{"formula": "gas-phase reaction Sc(OMe)3 + H2O → Sc(OH)(OMe)2 + MeOH", "xc": "ωB97M-V//PBE0-D3(BJ)", "remark": "not checked against measurements", "free energy change ΔG for the reaction at 298 K, 1 bar [kJ mol⁻¹]": -1, "free energy change ΔG for the reaction at 500 K, 1 bar [kJ mol⁻¹]": -7, "free energy change ΔG for the reaction at 700 K, 1 bar [kJ mol⁻¹]": -14}
{"formula": "α-cristobalite SiO2(101) with 4.9 single silanols per nm²", "case": "reaction Y-O-H* + ZnEt2 → Y-O-ZnEt* + C2H6 (next cycle's ligand exchange; following O-H* + YCp3 → O-Y(C5H5)2* + CpH and then O-Y(C5H5)2* + H2O → O-Y(C5H5)(OH)* + CpH and then O-Y(C5H5)(OH)* + H2O → O-Y(OH)2* + CpH; the grafted Y is bonded to three O and one OH of the surface), 1.63 nm² cell", "xc": "RPBE//r²SCAN+rVV10", "remark": "r2SCAN+rVV10 missed its lab check on barriers; a surface group had already gained or lost an atom, unlike in the equation; the reference surface relaxed to a lower form; the starting fragment isn't quite the equation's", "E_act (adsorbed reactants → TS) [eV]": 1.02, "TS energy relative to isolated reactants [eV]": 1.29, "reverse barrier from the adsorbed products [eV]": 1.76, "overall energy barrier including desorption (largest rise from any state to a subsequent one) [eV]": 1.29}
{"formula": "amorphous In-Zn oxide (In:Zn = 1:2)", "case": "In atom (bonded to 6 O at 2.10 to 2.51 Å), defect-free, quenched sample 6", "xc": "r²SCAN with semicore states", "remark": "such values missed their lab check, which had only other elements; a learned potential made the glass; the sign means little, as η is near 1", "C_Q(¹¹⁵In) [MHz]": -245}
{"formula": "clean Cu(111) surface", "case": "surface Cu atom (bonded to 9 Cu, and to P of the adsorbate; 0.1 Å above the adsorbate-free surface's top heavy atom) beside intact adsorbed PF3, θ = 1.14 nm⁻²", "xc": "r²SCAN ΔSCF on r²SCAN+rVV10 geometries", "remark": "its lab check passed, but had no case like this", "Cu 2p3/2 binding energy (referenced to the Fermi level, calibrated to one measured line) [eV]": 933.44, "Cu 2p3/2 chemical shift referenced to the substrate's own Cu 2p3/2 line [eV]": 0.64, "Cu 2p3/2 core-level shift excluding final-state screening, relative to the same line of the substrate [eV]": 0.91, "Cu 2p3/2 final-state shift vs. the substrate line [eV]": -0.27}
{"formula": "beta-Si3N4", "sg": "P63/m", "case": "P on Si's site next to interstitial O, net spin 0 μB at charge +1 and 1 μB at charge 0, in a metastable form at charge 0", "xc": "HISS", "remark": "the pair isn't bound at some charges; such values missed their lab check", "lattice relaxation energy in charge state +1, starting from the relaxed structure of charge state 0 [eV]": 1.97, "Huang-Rhys parameter for charge state +1, from the relaxed geometry of charge state 0": 30, "accepting-mode phonon energy ħΩ for charge state +1, along the +1/0 configuration coordinate [meV]": 62, "lattice relaxation energy in charge state 0, starting from the relaxed structure of charge state +1 [eV]": 1.52, "Huang-Rhys parameter for charge state 0, from the relaxed geometry of charge state +1": 23, "accepting-mode phonon energy ħΩ for charge state 0, along the +1/0 configuration coordinate [meV]": 62}
{"formula": "amorphous In-Zn oxide (In:Zn = 1:5)", "case": "O atom (bonded to 4 Zn at 1.93 to 2.28 Å), defect-free, quenched sample 4", "xc": "r²SCAN with semicore states", "remark": "such values missed their lab check; a learned potential made the glass", "NQCC C_Q for ¹⁷O [MHz]": 0.91}
{"formula": "polar orthorhombic (Pca21) Hf0.5Zr0.5O2 with N on 3.12% of the anion sites and compensating vacancies on 1.56% of the O sites", "case": "(111) film at 0% biaxial strain, one quasi-random Hf16Zr16O61N2 cell, single domain, axis 1 the long one and 3 along the polarization as counted from fluorite", "xc": "PBEsol", "remark": "not checked against measurements", "elastic modulus C44 [GPa]": 81, "elastic modulus C55 [GPa]": 83, "elastic modulus C66 [GPa]": 116}
{"formula": "gaseous 1-C4H8", "case": "name: 1-butene", "xc": "G0W0@ωB97X-D3(BJ)//ωB97X-D3(BJ)", "EB of occupied level 7 (numbered from the HOMO, degenerate levels grouped) [eV]": 15.7, "EB of occupied level 8 (numbered from the HOMO, degenerate levels grouped) [eV]": 16.4, "EB of occupied level 9 (numbered from the HOMO, degenerate levels grouped) [eV]": 18.3}
{"formula": "S(O)2(OH)(OOH) + Si(OH)(GeH3)3 reaction yielding H2SO4 + Si(OH)(GeH3)2(OGeH3) in water", "case": "in pure water, 1 M undissociated molecules, continuum solvation only", "xc": "ωB97M-V/SMD//B3LYP-D4", "remark": "checked against only a few measurements", "free-energy change ΔG from reactants to products at 25 °C [kJ mol⁻¹]": -468.3, "electronic reaction energy ΔE [kJ mol⁻¹]": -472.2}
{"formula": "CoCl2(10-14) carrying one additional CoCl2 formula unit", "case": "reaction Co(NMe2)* + Cl* + HNMe2(g) → Co(NMe2)2* + HCl(g) at the added Co atom (originally bonded to 4 Cl), periodic surface cell, 1.49 nm² in area", "xc": "r²SCAN+rVV10", "remark": "not checked against measurements", "reaction energy of the ligand's uptake [eV]": 0.51}
{"formula": "Mo((CH3)3CN)2Cl2 adsorbed on Mo(110) precovered with 11.4 O per nm²", "case": "slab area 1.75 × 10⁻¹⁴ cm² per cell", "xc": "r²SCAN+rVV10//rev-vdW-DF2", "remark": "the same calculation in rev-vdW-DF2 missed its lab check on clean surfaces; the layer rearranges into a higher form than its reference, and a lower one may exist; it may split as it lands; an adsorbed state may be short-lived; the layer has a lower arrangement that the search missed", "coverage-induced change in adsorption energy from the clean surface (positive if weaker) [eV]": 3.45}
{"formula": "Ta-O bond breaking by HF(aq) in Ta2O5 modeled as a TaO(OH)2-OTaO(OH)2 cluster", "case": "3 additional explicit waters, etchant concentration 1 mol/L, via initial coordination of the entering group to the metal", "xc": "ωB97M-V/SMD//B3LYP-D4", "remark": "this method missed its lab check; the change with temperature is unreliable; the metal has fewer neighbors than in many solids, so may react far more easily than its film; the metal may hold too few waters; ωB97M-V's barriers on metals are below measured ones; forms with a further bridge, which can be much lower, were left out", "Gibbs free energy barrier at 80 °C (largest rise from the reactants or any preceding minimum) [kJ mol⁻¹]": 74.9, "base-10 logarithm of the per-bond Eyring rate in s⁻¹ at 80 °C and an etchant concentration of 1 mol L⁻¹": 1.8}
{"formula": "bilayer of SnSSe (Se-Sn-S from the bottom) on SnSSe (S-Sn-Se from the bottom) in AbC AbC stacking", "case": "stacking listed bottom to top, anions in uppercase", "xc": "HSE06 on r²SCAN+rVV10 geometries", "remark": "not checked against measurements", "theoretical energy band gap [eV]": 1.6}
{"formula": "amorphous ZrF4", "case": "reaction Zr* + 4 F* + 3 Ga(NMe2)3(g) → Zr vacancy + ZrF(NMe2)3(g) + 3 GaF(NMe2)2(g) at a top Zr atom (originally bonded to 6 F), periodic surface cell, 1.39 nm² in area", "xc": "r²SCAN+rVV10", "remark": "this method missed its lab check on which materials etch; one site of one small amorphous model", "overall reaction energy, normalised to the number of atoms removed [eV]": 4.31}
{"formula": "the aqueous oxidation of the Si-H bond of Si(OSiH3)(SiH3)2-H (a cluster model of silicon's native oxide) by H2O2 with F⁻", "case": "3 further explicit waters, etchant at 1 mol/L, its parts already together, multistep oxidation", "xc": "ωB97M-V/C-PCM//B3LYP-D4", "remark": "this method missed its lab check; the change with temperature is unreliable", "log10 of the Eyring rate constant per bond (s⁻¹) at 80 °C and 1 M preassociated etchant": -2.3}
{"formula": "theta-Al2O3", "sg": "C2/m", "case": "Hf on Al's site next to a vacancy of O, in its lowest form at each charge", "xc": "HSE06", "remark": "not checked against measurements", "(+/0) charge transition level above the VBM [eV]": 4.51, "∂(ε(+1/0) − E_VBM)/∂P [meV/GPa]": -4, "pressure dependence of the (+1/0) level depth below EC, d(EC − ET)/dP [meV/GPa]": 50}